Computed values

wurtzite ZnO [P6₃mc], nitrogen-for-oxygen substitution adjacent to interstitial zinc (N_{O}–Znᵢ), energetically preferred configuration in each charge state
functional: HSE06
remark: not checked against measurements
lowest principal elastic dipole moment at charge +2 and E_F = E_v (positive sign: defect expands the lattice): 13.1 eV
median eigenvalue of P_ij for q = +2 and E_F = E_v (positive = lattice expansion): 15.7 eV
largest principal elastic dipole component, q = +2, Fermi level referenced to and set at the VBM (positive sign for lattice dilation): 17.8 eV

4H-SiC [P63mc], Nb on Si's site, in its lowest form at each charge
functional: DD-r2SCAN
remark: not checked against measurements
lowest principal elastic dipole moment at charge -1 and E_F = E_v (positive sign: defect expands the lattice): 10.4 eV
median eigenvalue of P_ij for q = -1 and E_F = E_v (positive = lattice expansion): 16.9 eV
largest principal elastic dipole component, q = -1, Fermi level referenced to and set at the VBM (positive sign for lattice dilation): 16.9 eV

cubic InP [F4̄3m], platinum-for-indium substitution (PtIn), energetically preferred configuration in each charge state
functional: r²SCAN
remark: the spin is unsure
lowest principal elastic dipole moment at charge +1 and E_F = E_v (positive sign: defect expands the lattice): -8.5 eV
median eigenvalue of P_ij for q = +1 and E_F = E_v (positive = lattice expansion): -4.1 eV
largest principal elastic dipole component, q = +1, Fermi level referenced to and set at the VBM (positive sign for lattice dilation): -4.1 eV

Hf1 O4 Si1 [I4₁/amd], nitrogen-for-oxygen substitution adjacent to a titanium-for-hafnium substitution (NO–TiHf), energetically preferred configuration in each charge state
functional: r²SCAN
remark: not checked against measurements
lowest principal elastic dipole moment at charge +1 and E_F = E_v (positive sign: defect expands the lattice): -9.6 eV
median eigenvalue of P_ij for q = +1 and E_F = E_v (positive = lattice expansion): -3.4 eV
largest principal elastic dipole component, q = +1, Fermi level referenced to and set at the VBM (positive sign for lattice dilation): 1.1 eV

monoclinic HfO₂, carbon-for-oxygen substitution adjacent to a niobium-for-hafnium substitution (CO–NbHf), energetically preferred configuration in each charge state
functional: DD-r2SCAN
remark: the supercell may bias an open shell's anisotropy; not checked against measurements
lowest principal elastic dipole moment at charge +2 and E_F = E_v (positive sign: defect expands the lattice): -3.8 eV
median eigenvalue of P_ij for q = +2 and E_F = E_v (positive = lattice expansion): 2.0 eV
largest principal elastic dipole component, q = +2, Fermi level referenced to and set at the VBM (positive sign for lattice dilation): 5.5 eV

α-Al₂O₃, carbon-for-aluminum substitution adjacent to a zinc-for-aluminum substitution (CAl–ZnAl), energetically preferred configuration in each charge state
functional: DD-r2SCAN
remark: the supercell may bias an open shell's anisotropy; not checked against measurements
lowest principal elastic dipole moment at charge -1 and E_F = E_v (positive sign: defect expands the lattice): 5.8 eV
median eigenvalue of P_ij for q = -1 and E_F = E_v (positive = lattice expansion): 8.1 eV
largest principal elastic dipole component, q = -1, Fermi level referenced to and set at the VBM (positive sign for lattice dilation): 10.7 eV

wurtzite GaN [P6₃mc], boron-for-gallium substitution adjacent to a magnesium-for-gallium substitution (BGa–MgGa), energetically preferred configuration in each charge state
functional: HSE06
remark: not checked against measurements
lowest principal value of the force dipole tensor at defect charge q = 0 (positive when it dilates the crystal): -10.9 eV
intermediate eigenvalue of the elastic dipole tensor in charge state 0 (positive for lattice expansion): -5.2 eV
highest principal component of the elastic dipole tensor, P_max (charge state 0, positive for expansion of the host): 2.9 eV

low quartz (SiO₂), boron-for-silicon substitution adjacent to the potassium interstitial (B_{Si}–Kᵢ), energetically preferred configuration in each charge state
functional: HSE06
remark: the supercell may bias an open shell's anisotropy; not checked against measurements
lowest principal elastic dipole moment at charge +1 and E_F = E_v (positive sign: defect expands the lattice): -3.1 eV
median eigenvalue of P_ij for q = +1 and E_F = E_v (positive = lattice expansion): 9.0 eV
largest principal elastic dipole component, q = +1, Fermi level referenced to and set at the VBM (positive sign for lattice dilation): 15.4 eV

zinc-blende GaAs, niobium-for-gallium substitution (NbGa), energetically preferred configuration in each charge state
functional: DD-r2SCAN
lowest principal elastic dipole moment at charge +1 and E_F = E_v (positive sign: defect expands the lattice): 3.9 eV
median eigenvalue of P_ij for q = +1 and E_F = E_v (positive = lattice expansion): 3.9 eV
largest principal elastic dipole component, q = +1, Fermi level referenced to and set at the VBM (positive sign for lattice dilation): 5.5 eV

wurtzite AlN, gallium-for-aluminum substitution adjacent to a silicon-for-aluminum substitution (GaAl–SiAl), energetically preferred configuration in each charge state
functional: HSE06
remark: not checked against measurements
lowest principal elastic dipole moment at charge +1 and E_F = E_v (positive sign: defect expands the lattice): -6.1 eV
median eigenvalue of P_ij for q = +1 and E_F = E_v (positive = lattice expansion): -5.8 eV
largest principal elastic dipole component, q = +1, Fermi level referenced to and set at the VBM (positive sign for lattice dilation): 4.8 eV

zinc-blende ZnS [F-43m], S on Zn's site, in its lowest form at each charge
functional: DD-r2SCAN
remark: not checked against measurements
lowest principal elastic dipole moment at charge -1 and E_F = E_v (positive sign: defect expands the lattice): 3.5 eV
median eigenvalue of P_ij for q = -1 and E_F = E_v (positive = lattice expansion): 4.6 eV
largest principal elastic dipole component, q = -1, Fermi level referenced to and set at the VBM (positive sign for lattice dilation): 8.8 eV

hexagonal GeO₂, cobalt interstitial (Coᵢ), ground-state configuration along the migration path
functional: HSE06
remark: a rival form or path lies close; the supercell may bias an open shell's anisotropy; not checked against measurements
lowest principal elastic dipole moment at charge +2 and E_F = E_v (positive sign: defect expands the lattice): 0.6 eV
median eigenvalue of P_ij for q = +2 and E_F = E_v (positive = lattice expansion): 1.9 eV
largest principal elastic dipole component, q = +2, Fermi level referenced to and set at the VBM (positive sign for lattice dilation): 2.4 eV